| Crystal | Symmetry | System | Method | Remark | Result |
|---|---|---|---|---|---|
| RbSnGeCl5 | C2/c | - | r2SCAN+rVV10 | - | electrons per atom (filled shells, Rb 4p) 6.0; band centre from the valence band top (filled shells, Rb 4p) -10.02 eV; electrons per atom (filled shells, Sn 5s) 1.9; band centre from the valence band top (filled shells, Sn 5s) -4.96 eV; electrons per atom (filled shells, Sn 5p) 1.3; electrons per atom (filled shells, Ge 4s) 1.9 |
| Ba2Zn2SnSi | P-6m2 | - | r2SCAN | - | field gradient Vzz (Si) -2.39 ×10²¹ V/m²; field gradient's asymmetry (Si) 0.00 |
| actinium vanadium nitride (Ac3VN5) | I4/mcm, No. 140 | - | r2SCAN | - | site moments (V) -0.04 μB |
| Na5AuO2(CO3) | Pmm2 | - | r2SCAN | - | energy of formation -1.51 eV/atom |
| barium indium oxide (Ba4InO2) | Ima2, No. 46 | - | r2SCAN+rVV10 | metallic, and in good metals electrons carry most of the heat | bulk over shear modulus 2.76; longitudinal sound speed 2.76 km/s; transverse sound speed 1.36 km/s; mean sound speed 1.53 km/s; Debye temperature 145 K; minimum lattice thermal conductivity 0.31 W/(m K) |
| CaCu2ZnGa | Imm2 | - | r2SCAN | - | colour CIELAB (L*) 89; colour CIELAB (a*) -4; colour CIELAB (b*) 8; colour CIELAB (C*) 9 |
| intermetallic La4Ag3Zn2 | P-3m1, No. 164 | - | r2SCAN | metallic, and in good metals electrons carry most of the heat | bulk over shear modulus 3.20; longitudinal sound speed 3.26 km/s; transverse sound speed 1.53 km/s; mean sound speed 1.72 km/s; Debye temperature 174 K; minimum lattice thermal conductivity 0.41 W/(m K) |
| Sr3RhAu | P21/c | - | r2SCAN | - | field gradient Vzz (Rh) 2.74 ×10²¹ V/m²; field gradient's asymmetry (Rh) 0.94 |
| intermetallic HfZr2 | Cmcm, No. 63 | - | r2SCAN | - | plasma frequency 3.64 eV; rms Fermi velocity 4.07 ×10⁵ m/s; resistivity times mean free path 16.0 ×10⁻¹⁶ Ω m²; lowest plasma frequency 3.44 eV; highest plasma frequency 3.97 eV; resistivity times mean free path along best axis 12.3 ×10⁻¹⁶ Ω m² |
| intermetallic Nb3Au2 | I4/mmm, No. 139 | - | r2SCAN | - | mean Bader charge (Nb) 0.54 e; mean Bader charge (Au) -0.80 e |
| intermetallic Y2Zn7In | P-4m2, No. 115 | - | r2SCAN | - | mean Bader charge (Y) 1.69 e; mean Bader charge (Zn) -0.45 e; mean Bader charge (In) -0.23 e |
| La2MgPt2Zn3 | Cm | - | r2SCAN | - | mean Bader charge (La) 1.42 e; mean Bader charge (Mg) 1.39 e; mean Bader charge (Pt) -1.82 e; mean Bader charge (Zn) -0.20 e |
| MnGa2Te3S | P1 | - | r2SCAN+rVV10 | - | field gradient Vzz (Mn) -2.64 ×10²¹ V/m²; field gradient's asymmetry (Mn) 0.51; quadrupole coupling size (Mn) 21.1 MHz; highest NQR line (Mn) 6.05 MHz; field gradient Vzz (S) -9.77 ×10²¹ V/m²; field gradient's asymmetry (S) 0.75 |
| intermetallic Pt2NiAl | I4/mmm, No. 139 | - | r2SCAN | - | nearest neighbours (Pt–Al) 2.64 Å; nearest neighbours (Pt–Ni) 2.64 Å |
| C16H12BrNO5S | P-1 | - | r2SCAN+rVV10 | - | electrons per atom (filled shells, N 2p) 3.5; band centre from the valence band top (filled shells, N 2p) -5.25 eV; electrons per atom (filled shells, S 3p) 1.6; band centre from the valence band top (filled shells, S 3p) -7.68 eV; electrons per atom (filled shells, Br 4p) 5.0; band centre from the valence band top (filled shells, Br 4p) -2.31 eV |
| intermetallic LaAu2Ga2 | P4/nmm, No. 129 | - | r2SCAN | - | nearest neighbours (Au–Ga) 2.52 Å; nearest neighbours (La–Ga) 3.40 Å |
| DyCd3 | Cmcm | - | r2SCAN | - | nearest neighbours (Cd–Cd) 2.99 Å; nearest neighbours (Dy–Cd) 3.17 Å |
| Na2PdP2O7 | C2/c | - | r2SCAN shifted to the HSE06 gap | - | onset of direct absorption at 1 per μm 3.90 eV; calculated onset above band gap 0.20 eV; onset of direct absorption at 10 per μm 5.58 eV; direct absorption at 589 nm 0.00 per μm; efficiency of an ideal solar cell 0.5 μm thick by direct absorption 0.1 % |
| ordered Mg0.5Cd0.5In2S4 | R3m, No. 160 | - | r2SCAN | - | volume 22.8 Å³/atom |
| La2Ir2Si2B | C2/m, No. 12 | - | r2SCAN | - | reflectance (450 nm) 44 %; reflectance (550 nm) 43 %; reflectance (633 nm) 44 %; reflectance (650 nm) 44 % |
| potassium terbium erbium telluride (K2TbErTe4) | P2/m, No. 10 | - | r2SCAN+rVV10 | - | nearest neighbours (Er–Te) 3.07 Å; nearest neighbours (Tb–Te) 3.09 Å; nearest neighbours (K–Te) 3.46 Å |
| strontium vanadate chlorapatite (Sr5V3O12Cl) | - | - | r2SCAN | - | calculated band gap 4.37 eV |
| rubidium yttrium beryllium telluride (RbYBeTe3) | Cmcm, No. 63 | - | r2SCAN+rVV10 | - | field gradient Vzz (Rb) -1.07 ×10²¹ V/m²; field gradient's asymmetry (Rb) 0.18; quadrupole coupling size (Rb) 3.47 MHz; highest NQR line (Rb) 1.74 MHz; field gradient Vzz (Y) 3.00 ×10²¹ V/m²; field gradient's asymmetry (Y) 0.44 |
| LaZnFeTiO6 | Pc, No. 7 | - | r2SCAN+U | - | mean electron mass 11.00 m_e |
| calcium gold zinc germanide (Ca2Au3Zn4Ge) | P-4m2, No. 115 | - | r2SCAN | - | states at Fermi level with spin-orbit coupling 0.37 per eV per atom |
| intermetallic TaCoIr | P63/mmc, No. 194 | Ir-193 Moessbauer spectrometry | r2SCAN | - | isomer shift against Ir metal (Ir) 0.95 mm/s |
| silver copper tantalum telluride (Ag2CuTaTe4) | P-42m, No. 111 | - | r2SCAN+rVV10 | - | bulk over shear modulus 1.90; longitudinal sound speed 2.60 km/s; transverse sound speed 1.44 km/s; mean sound speed 1.61 km/s; Debye temperature 155 K; minimum lattice thermal conductivity 0.32 W/(m K) |
| Nb6MnRu | I4/mmm | - | r2SCAN | - | shear modulus 52.9 GPa; Young's modulus 144 GPa; Poisson ratio 0.36; density 8.81 g/cm³; hydrostatic bulk modulus 175 GPa; universal anisotropy index 0.28 |
| intermetallic Pd6PtZn5 | Immm, No. 71 | - | r2SCAN | - | mean Bader basin volume (Pd) 16.1 Å³; mean Bader basin volume (Pt) 18.2 Å³; mean Bader basin volume (Zn) 11.0 Å³ |
| intermetallic Zr2Cu3Ga | Fmmm, No. 69 | - | r2SCAN | - | absorption of a small sphere in water (400 to 700 nm) 16 μm²/μm³; absorption of a small sphere in water (700 to 1350 nm) 5.5 μm²/μm³ |
| V3Sb4 | C2/m | - | r2SCAN | - | log moment slope with log volume 1.32; hydrostatic bulk modulus 77.6 GPa |
| intermetallic Ni2Cu | P-3m1, No. 164 | - | r2SCAN | - | nearest neighbours (Ni–Ni) 2.44 Å; nearest neighbours (Cu–Cu) 2.47 Å |